First-principles data

Within DFT (LDA), YLuAl2O6 [I-42m] is found to have a ρ of 7.124 g/cm^3, a mean nearest-neighbor separation of 1.938 angstrom, an a of 5.125 angstrom, a lattice constant c of 7.345 angstrom and a mean distance between the yttrium site and the 12 closest atoms of 2.590 angstrom.
Co2Mg11 [I-43m] was studied in DFT-PBEsol, where its ρ equals 2.594 g/cm^3, its mean nearest-neighbor separation equals 2.791 angstrom, its a equals 9.954 angstrom and its avg. 1NN shell distance (Mg site) equals 3.049 angstrom.
Within DFT-PBEsol, In3Al2N4Sb [Cm] is found to have a ρ of 5.955 g/cm^3, a mean nearest-neighbor separation of 2.073 angstrom, an a of 18.36 angstrom, a cell length b of 3.492 angstrom, a lattice constant c of 5.179 angstrom and a conventional unit-cell parameter β of 104.6 deg.
SnO2 [C2221] was studied in DFT-PBEsol, where its ρ equals 3.693 g/cm^3, its mean nearest-neighbor separation equals 1.936 angstrom, its a equals 5.678 angstrom, its cell length b equals 9.822 angstrom, its lattice constant c equals 9.721 angstrom and its mean distance between the tin site and the 4 closest atoms equals 1.944 angstrom. Experiment gives SnO2 (cassiterite, P42/mnm) a density of 6.99 g/cm³ (pure material).
Ba2CuO3 [Immm] was studied in DFT-PBEsol, where its ρ equals 6.385 g/cm^3, its mean nearest-neighbor separation equals 2.186 angstrom, its a equals 3.783 angstrom, its cell length b equals 4.098 angstrom, its lattice constant c equals 12.96 angstrom and its mean distance between the barium site and the 7 closest atoms equals 2.740 angstrom.
Within rev-vdW-DF2, SbBN2 [Cm] (at 12 GPa) is found to have a ρ of 6.438 g/cm^3, a mean nearest-neighbor separation of 1.660 angstrom and an avg. 1NN shell distance (Sb site) of 2.440 angstrom.
AsGaSc2N4 [Pm] was studied in DFT-PBEsol, where its ρ equals 4.596 g/cm^3, its mean nearest-neighbor separation equals 1.941 angstrom, its a equals 5.330 angstrom, its cell length b equals 3.166 angstrom, its lattice constant c equals 6.224 angstrom and its conventional unit-cell parameter β equals 91.59 deg.
Within DFT-PBEsol, ZrLi [Pm-3m] is found to have a ρ of 4.450 g/cm^3, a mean nearest-neighbor separation of 2.876 angstrom, an a of 3.321 angstrom and a mean distance between the lithium site and the 8 closest atoms of 2.876 angstrom.
Within DFT-PBE, SrPbSn2O6 [Pmn21] is found to have a ρ of 7.521 g/cm^3, a mean nearest-neighbor separation of 2.181 angstrom, an a of 8.207 angstrom, a cell length b of 5.822 angstrom, a lattice constant c of 5.805 angstrom and a mean distance between the tin site and the 6 closest atoms of 2.098 angstrom.
Within DFT-PBEsol, MgCd3Sn2O6 [P3m1] is found to have a ρ of 5.874 g/cm^3, a mean nearest-neighbor separation of 2.163 angstrom, an a of 3.536 angstrom, a lattice constant c of 18.14 angstrom and a mean distance between the tin site and the 4 closest atoms of 2.296 angstrom.
Al6P5As [Cm] was studied in DFT (r2SCAN), where its ρ equals 2.598 g/cm^3, its mean nearest-neighbor separation equals 2.374 angstrom, its a equals 16.96 angstrom, its cell length b equals 3.894 angstrom, its lattice constant c equals 7.787 angstrom and its conventional unit-cell parameter β equals 103.3 deg.
Within DFT (r2SCAN), CdHg3Se4 [P-43m] (-1% biaxial strain in the (001) plane) is found to have a ρ of 7.284 g/cm^3, a mean nearest-neighbor separation of 2.665 angstrom, a minimum first-shell coordination distance d_min of Se of 2.657 angstrom, a distance from selenium to the furthest atom in its first coordination sphere of 2.677 angstrom and a strain along the (001) plane normal of 1.522 %.